Relaxed structures from a DFT study of CdSe (F-43m); in tension along [110]

They can include metastable forms, forms that only their symmetry keeps from distorting, and reference structures, such as a clean host or a free molecule. Many lattices were held, and may come from another functional.

The crystal (CdSe), relaxed in r2SCAN with its tensile strain held at 1% and its other strains free:
{"group": "Imm2", "cell": {"a": 4.336, "b": 4.378, "c": 6.082}, "sites": [["Cd", "2a", 0, 0, 0.999], ["Se", "2b", 0, 0.5, 0.751]]}

The crystal (CdSe), relaxed in r2SCAN with its tensile strain held at 2.5% and its other strains free:
{"group": "Imm2", "cell": {"a": 4.339, "b": 4.443, "c": 6.013}, "sites": [["Cd", "2a", 0, 0, 0.9975], ["Se", "2b", 0, 0.5, 0.7525]]}

The crystal (CdSe), relaxed in r2SCAN with its tensile strain held at 5% and its other strains free:
{"group": "Imm2", "cell": {"a": 4.349, "b": 4.551, "c": 5.882}, "sites": [["Cd", "2a", 0, 0, 0.995], ["Se", "2b", 0, 0.5, 0.755]]}

The crystal (CdSe), relaxed in r2SCAN with its tensile strain held at 7.5% and its other strains free:
{"group": "Imm2", "cell": {"a": 4.358, "b": 4.66, "c": 5.744}, "sites": [["Cd", "2a", 0, 0, 0.9926], ["Se", "2b", 0, 0.5, 0.7574]]}

The crystal (CdSe), relaxed in r2SCAN with its tensile strain held at 10% and its other strains free:
{"group": "Imm2", "cell": {"a": 4.375, "b": 4.768, "c": 5.593}, "sites": [["Cd", "2a", 0, 0, 0.9903], ["Se", "2b", 0, 0.5, 0.7597]]}

The crystal (CdSe), relaxed in r2SCAN with its tensile strain held at 12.5% and its other strains free:
{"group": "Imm2", "cell": {"a": 4.39, "b": 4.876, "c": 5.433}, "sites": [["Cd", "2a", 0, 0, 0.9878], ["Se", "2b", 0, 0.5, 0.7622]]}

The crystal (CdSe), relaxed in r2SCAN with its tensile strain held at 15% and its other strains free:
{"group": "Imm2", "cell": {"a": 4.408, "b": 4.985, "c": 5.26}, "sites": [["Cd", "2a", 0, 0, 0.9852], ["Se", "2b", 0, 0.5, 0.7648]]}

The crystal (CdSe), relaxed in r2SCAN with its tensile strain held at 17.5% and its other strains free:
{"group": "Imm2", "cell": {"a": 4.419, "b": 5.093, "c": 5.082}, "sites": [["Cd", "2a", 0, 0, 0.9816], ["Se", "2b", 0, 0.5, 0.7684]]}

The crystal (CdSe), relaxed in r2SCAN with its tensile strain held at 22.5% and its other strains free:
{"group": "Imm2", "cell": {"a": 4.411, "b": 5.31, "c": 4.691}, "sites": [["Cd", "2a", 0, 0, 0.9693], ["Se", "2b", 0, 0.5, 0.7807]]}

The crystal (CdSe), relaxed in r2SCAN with its tensile strain held at 20% and its other strains free:
{"group": "Imm2", "cell": {"a": 4.423, "b": 5.201, "c": 4.886}, "sites": [["Cd", "2a", 0, 0, 0.9764], ["Se", "2b", 0, 0.5, 0.7736]]}

The crystal (CdSe), relaxed in PBEsol with its tensile strain held at 1% and its other strains free:
{"group": "Imm2", "cell": {"a": 4.302, "b": 4.344, "c": 6.036}, "sites": [["Cd", "2a", 0, 0, 0.999], ["Se", "2b", 0, 0.5, 0.751]]}

The crystal (CdSe), relaxed in PBEsol with its tensile strain held at 2.5% and its other strains free:
{"group": "Imm2", "cell": {"a": 4.304, "b": 4.408, "c": 5.968}, "sites": [["Cd", "2a", 0, 0, 0.9974], ["Se", "2b", 0, 0.5, 0.7526]]}

The crystal (CdSe), relaxed in PBEsol with its tensile strain held at 5% and its other strains free:
{"group": "Imm2", "cell": {"a": 4.312, "b": 4.516, "c": 5.841}, "sites": [["Cd", "2a", 0, 0, 0.995], ["Se", "2b", 0, 0.5, 0.755]]}

The crystal (CdSe), relaxed in PBEsol with its tensile strain held at 7.5% and its other strains free:
{"group": "Imm2", "cell": {"a": 4.32, "b": 4.623, "c": 5.709}, "sites": [["Cd", "2a", 0, 0, 0.9926], ["Se", "2b", 0, 0.5, 0.7574]]}

The crystal (CdSe), relaxed in PBEsol with its tensile strain held at 10% and its other strains free:
{"group": "Imm2", "cell": {"a": 4.335, "b": 4.731, "c": 5.565}, "sites": [["Cd", "2a", 0, 0, 0.9902], ["Se", "2b", 0, 0.5, 0.7598]]}

The crystal (CdSe), relaxed in PBEsol with its tensile strain held at 12.5% and its other strains free:
{"group": "Imm2", "cell": {"a": 4.349, "b": 4.839, "c": 5.41}, "sites": [["Cd", "2a", 0, 0, 0.9878], ["Se", "2b", 0, 0.5, 0.7622]]}

The crystal (CdSe), relaxed in PBEsol with its tensile strain held at 15% and its other strains free:
{"group": "Imm2", "cell": {"a": 4.367, "b": 4.946, "c": 5.242}, "sites": [["Cd", "2a", 0, 0, 0.9852], ["Se", "2b", 0, 0.5, 0.7648]]}

The crystal (CdSe), relaxed in PBEsol with its tensile strain held at 17.5% and its other strains free:
{"group": "Imm2", "cell": {"a": 4.38, "b": 5.054, "c": 5.052}, "sites": [["Cd", "2a", 0, 0, 0.9812], ["Se", "2b", 0, 0.5, 0.7688]]}

The crystal (CdSe), relaxed in PBEsol with its tensile strain held at 22.5% and its other strains free:
{"group": "Imm2", "cell": {"a": 4.376, "b": 5.269, "c": 4.616}, "sites": [["Cd", "2a", 0, 0, 0.9674], ["Se", "2b", 0, 0.5, 0.7826]]}

The crystal (CdSe), relaxed in PBEsol with its tensile strain held at 21.25% and its other strains free:
{"group": "Imm2", "cell": {"a": 4.389, "b": 5.215, "c": 4.739}, "sites": [["Cd", "2a", 0, 0, 0.9731], ["Se", "2b", 0, 0.5, 0.7769]]}

The crystal (CdSe), relaxed in PBEsol with its tensile strain held at 20% and its other strains free:
{"group": "Imm2", "cell": {"a": 4.388, "b": 5.161, "c": 4.845}, "sites": [["Cd", "2a", 0, 0, 0.9761], ["Se", "2b", 0, 0.5, 0.7739]]}

The crystal (CdSe), relaxed in RPBE with its tensile strain held at 1% and its other strains free:
{"group": "Imm2", "cell": {"a": 4.443, "b": 4.488, "c": 6.242}, "sites": [["Cd", "2a", 0, 0, 0.9992], ["Se", "2b", 0, 0.5, 0.7508]]}

The crystal (CdSe), relaxed in RPBE with its tensile strain held at 2.5% and its other strains free:
{"group": "Imm2", "cell": {"a": 4.445, "b": 4.555, "c": 6.178}, "sites": [["Cd", "2a", 0, 0, 0.9979], ["Se", "2b", 0, 0.5, 0.7521]]}

The crystal (CdSe), relaxed in RPBE with its tensile strain held at 5% and its other strains free:
{"group": "Imm2", "cell": {"a": 4.45, "b": 4.666, "c": 6.07}, "sites": [["Cd", "2a", 0, 0, 0.9959], ["Se", "2b", 0, 0.5, 0.7541]]}

The crystal (CdSe), relaxed in RPBE with its tensile strain held at 7.5% and its other strains free:
{"group": "Imm2", "cell": {"a": 4.454, "b": 4.777, "c": 5.956}, "sites": [["Cd", "2a", 0, 0, 0.9941], ["Se", "2b", 0, 0.5, 0.7559]]}

The crystal (CdSe), relaxed in RPBE with its tensile strain held at 10% and its other strains free:
{"group": "Imm2", "cell": {"a": 4.46, "b": 4.888, "c": 5.84}, "sites": [["Cd", "2a", 0, 0, 0.9926], ["Se", "2b", 0, 0.5, 0.7574]]}

The crystal (CdSe), relaxed in RPBE with its tensile strain held at 12.5% and its other strains free:
{"group": "Imm2", "cell": {"a": 4.466, "b": 4.999, "c": 5.722}, "sites": [["Cd", "2a", 0, 0, 0.991], ["Se", "2b", 0, 0.5, 0.759]]}

The crystal (CdSe), relaxed in RPBE with its tensile strain held at 15% and its other strains free:
{"group": "Imm2", "cell": {"a": 4.473, "b": 5.11, "c": 5.601}, "sites": [["Cd", "2a", 0, 0, 0.9896], ["Se", "2b", 0, 0.5, 0.7604]]}

The crystal (CdSe), relaxed in RPBE with its tensile strain held at 17.5% and its other strains free:
{"group": "Imm2", "cell": {"a": 4.479, "b": 5.221, "c": 5.478}, "sites": [["Cd", "2a", 0, 0, 0.9881], ["Se", "2b", 0, 0.5, 0.7619]]}

The crystal (CdSe), relaxed in RPBE with its tensile strain held at 20% and its other strains free:
{"group": "Imm2", "cell": {"a": 4.483, "b": 5.332, "c": 5.355}, "sites": [["Cd", "2a", 0, 0, 0.9865], ["Se", "2b", 0, 0.5, 0.7635]]}

The crystal (CdSe), relaxed in RPBE with its tensile strain held at 22.5% and its other strains free:
{"group": "Imm2", "cell": {"a": 4.487, "b": 5.443, "c": 5.229}, "sites": [["Cd", "2a", 0, 0, 0.9846], ["Se", "2b", 0, 0.5, 0.7654]]}

The crystal (CdSe), relaxed in RPBE with its tensile strain held at 25% and its other strains free:
{"group": "Imm2", "cell": {"a": 4.486, "b": 5.554, "c": 5.104}, "sites": [["Cd", "2a", 0, 0, 0.9824], ["Se", "2b", 0, 0.5, 0.7676]]}

The crystal (CdSe), relaxed in RPBE with its tensile strain held at 32.5% and its other strains free:
{"group": "Imm2", "cell": {"a": 4.439, "b": 5.888, "c": 4.658}, "sites": [["Cd", "2a", 0, 0, 0.9673], ["Se", "2b", 0, 0.5, 0.7827]]}

The crystal (CdSe), relaxed in RPBE with its tensile strain held at 30% and its other strains free:
{"group": "Imm2", "cell": {"a": 4.469, "b": 5.777, "c": 4.827}, "sites": [["Cd", "2a", 0, 0, 0.9748], ["Se", "2b", 0, 0.5, 0.7752]]}

The crystal (CdSe), relaxed in RPBE with its tensile strain held at 27.5% and its other strains free:
{"group": "Imm2", "cell": {"a": 4.482, "b": 5.665, "c": 4.986}, "sites": [["Cd", "2a", 0, 0, 0.9801], ["Se", "2b", 0, 0.5, 0.7699]]}
